First-principles data

1. reaction IrF* → Ir* + F* on Al/Ir-terminated IrAl(110) precovered with 15.6 Al per nm², 1.02 nm² surface supercell: harmonic transition-state theory on optB88-vdW//rev-vdW-DF2 (remark: the same calculation in rev-vdW-DF2 missed its lab check on clean surfaces' barriers; no saddle, as the path falls straight to the products) log10(kf/s⁻¹) at 200 °C 10.3, log10(kf/s⁻¹) at 300 °C 10.6, log10(kf/s⁻¹) at 400 °C 10.9
2. Si2H6* → 2 SiH3* on Si-terminated NiSi2(111) with 1.7 PF3/nm² preadsorbed, 1.15 nm² surface supercell: harmonic transition-state theory on optB88-vdW//rev-vdW-DF2 (remark: the same calculation in rev-vdW-DF2 missed its lab check on clean surfaces' barriers; only an estimate, as no saddle converged) log10(kf/s⁻¹) at 200 °C 2.7, log10(kf/s⁻¹) at 300 °C 4.2, log10(kf/s⁻¹) at 400 °C 5.3, log10(reaction probability per collision from the gas) at 300 °C, site blocking by the layer ignored -6.4
3. reaction Ni(tmeda)Cl* + Al(C2H5)3Cl* → Ni(tmeda)(C2H5)Cl* + Al(C2H5)2Cl* on Al-terminated NiAl(100), tmeda: tetramethylethylenediamine: harmonic transition-state theory on RPBE//rev-vdW-DF2 (remark: close to its periodic image, so may depend on the cell's size; a much lower path may exist; only an estimate, as no saddle converged; further bonds break past the saddle) log10 of the forward rate constant in site⁻¹ s⁻¹ at 200 °C and unit coverages -23.6, log10 of the forward rate constant in site⁻¹ s⁻¹ at 300 °C and unit coverages -17.5, log10 of the forward rate constant in site⁻¹ s⁻¹ at 400 °C and unit coverages -13.3
4. cleavage of oxygen from surface-bound MoOI, with MoI and O both staying adsorbed, on Mo5Si3(110) terminated by silicon: harmonic transition-state theory on rev-vdW-DF2 (remark: this method missed its lab check on barriers) log10(kf/s⁻¹) at 200 °C 7.5, log10(kf/s⁻¹) at 300 °C 8.4, log10(kf/s⁻¹) at 400 °C 9.0, log10 of the site-normalized backward rate constant in s⁻¹ at unit coverages, 300 °C 8.0
5. the reaction CH3CH(CH3)NCCH2* → CH3C(CH3)NCCH2* + H* on Al/Cu-terminated η2-CuAl(001) (axes b < c < a): harmonic transition-state theory on optB88-vdW//rev-vdW-DF2 (remark: the same calculation in rev-vdW-DF2 missed its lab check on barriers) log10(kf/s⁻¹) at 200 °C 5.0, log10(kf/s⁻¹) at 300 °C 6.5, log10(kf/s⁻¹) at 400 °C 7.5, log10 of the site-normalized backward rate constant in s⁻¹ at unit coverages, 300 °C 10.0, log10 of the reaction probability per incident gas molecule at 300 °C 0.0
6. reaction Rh(C2H4)2(Cp)* → Rh(cyclo[CCHCHCHCH])(C2H4)2* + H* on Rh(211) precovered with 11.2 H per nm², 1.78 nm² surface supercell: harmonic transition-state theory on RPBE//rev-vdW-DF2 (remark: an adsorbate's ring lies on the surface, and has nearly left its metal; an adsorbed state may be short-lived; may be too fast, as any rise to the separated fragments isn't counted; the reactant is unbound in this method, so this means little) log10(kf/s⁻¹) at 200 °C 4.8, log10(kf/s⁻¹) at 300 °C 6.2, log10(kf/s⁻¹) at 400 °C 7.2
7. the reaction SiHI2* → SiI2* + H* on Si-terminated Mo3Si(110) precovered with 14.8 N per nm², 1.35 nm² cell: harmonic transition-state theory on r2SCAN+rVV10//rev-vdW-DF2 (remark: the same calculation in rev-vdW-DF2 missed its lab check on clean surfaces' barriers; the surface itself rearranges; the layer rearranges into a lower form than its reference; the layer has a lower arrangement that the search missed; counts from the reactant's rearranged layer; the top may be too high, as its layer is in a higher form than the reactant's; may include a further rebuilding of the surface) log10(kf/s⁻¹) at 200 °C 6.9, log10(kf/s⁻¹) at 300 °C 8.1, log10(kf/s⁻¹) at 400 °C 8.9
8. RuCl2(CO)3* dissociation to RuCl(CO)3* + Cl* on Al/Ru(0001) with 13.8 Al atoms/nm², 1.02 nm² surface supercell: harmonic transition-state theory on RPBE//rev-vdW-DF2 (remark: an adsorbed state may be short-lived; it may split as it lands; may be too fast, as any rise to the separated fragments isn't counted) log10(kf/s⁻¹) at 200 °C 12.1, log10(kf/s⁻¹) at 300 °C 12.2, log10(kf/s⁻¹) at 400 °C 12.3
9. elementary step SiI3N(C(CH3)(NCH3))(CH3)* → SiI3* + Me-amd* on Ni/Si-terminated NiSi(010), axis setting b < a < c, Me-amd: N,N'-dimethylacetamidinate: harmonic transition-state theory on r2SCAN+rVV10//rev-vdW-DF2 (remark: the same calculation in rev-vdW-DF2 missed its lab check on barriers; a lower, chelated state may have been missed; the path may rise further; only an estimate, as no saddle converged; further bonds break past the saddle) log10(kf/s⁻¹) at 200 °C 7.4, log10(kf/s⁻¹) at 300 °C 8.3, log10(kf/s⁻¹) at 400 °C 8.9
10. reaction of adsorbed cyclopentadienyl to give adsorbed CHCHCHCHCH on the (100) surface of iridium: harmonic transition-state theory on RPBE//rev-vdW-DF2 log10(kf/s⁻¹) at 200 °C 2.6, log10(kf/s⁻¹) at 300 °C 4.4, log10(kf/s⁻¹) at 400 °C 5.6, log10 kb(300 °C) in s⁻¹, backward reaction 7.6
11. reaction HfCp2Cl* → HfCpCl* + (Cp)* on Si-terminated HfSi(210) (axes b < c < a): harmonic transition-state theory on RPBE//rev-vdW-DF2 log10(kf/s⁻¹) at 200 °C 10.6, log10(kf/s⁻¹) at 300 °C 11.0, log10(kf/s⁻¹) at 400 °C 11.3, log10 of the site-normalized backward rate constant in s⁻¹ at unit coverages, 300 °C 4.6
12. SiF3I* → SiF2I* + F* on Co/Si-terminated CoSi2(110): harmonic transition-state theory on optB88-vdW//rev-vdW-DF2 (remark: the same calculation in rev-vdW-DF2 missed its lab check on barriers; the path may rise further; only an estimate, as no saddle converged) log10(kf/s⁻¹) at 200 °C 8.7, log10(kf/s⁻¹) at 300 °C 9.2, log10(kf/s⁻¹) at 400 °C 9.7, log10 of the site-normalized backward rate constant in s⁻¹ at unit coverages, 300 °C 2.4, log10 of the reaction probability per incident gas molecule at 300 °C -2.2
13. splitting of CHOH* into CH* and OH* on the Ni2Al3(10-11) surface with aluminum as the outermost layer: harmonic transition-state theory on RPBE//rev-vdW-DF2 log10(kf/s⁻¹) at 200 °C 10.6, log10(kf/s⁻¹) at 300 °C 11.1, log10(kf/s⁻¹) at 400 °C 11.5, log10 of the site-normalized backward rate constant in s⁻¹ at unit coverages, 300 °C -13.4
14. reaction Mo(PhEt)2* → Mo(PhEt)* + PhEt* on Mo(110) precovered with 9.1 H per nm², 1.75 nm² cell, PhEt: ethylbenzene: harmonic transition-state theory on optB88-vdW//rev-vdW-DF2 (remark: the same calculation in rev-vdW-DF2 missed its lab check on clean surfaces' barriers; the path may rise further; only an estimate, as no saddle converged; may be too fast, as any rise to the separated fragments isn't counted) log10(kf/s⁻¹) at 200 °C -0.4, log10(kf/s⁻¹) at 300 °C 1.9
15. the reaction (MeCp)* → cyclo[C(CH2)CHCHCHCH]* + H* on Hf/N-terminated HfN(100): harmonic transition-state theory on rev-vdW-DF2 (remark: this method missed its lab check on barriers) log10(kf/s⁻¹) at 200 °C 2.0, log10(kf/s⁻¹) at 300 °C 3.8, log10(kf/s⁻¹) at 400 °C 5.0, log10 of the site-normalized backward rate constant in s⁻¹ at unit coverages, 300 °C 0.1
16. CH3CC* → CH2CC* + H* on Al/Ru-terminated RuAl(110): harmonic transition-state theory on r2SCAN+rVV10//rev-vdW-DF2 (remark: the same calculation in rev-vdW-DF2 missed its lab check on barriers; the slab's lower magnetic state isn't used) log10(kf/s⁻¹) at 200 °C 6.9, log10(kf/s⁻¹) at 300 °C 8.0, log10(kf/s⁻¹) at 400 °C 8.8, log10 of the site-normalized backward rate constant in s⁻¹ at unit coverages, 300 °C 7.2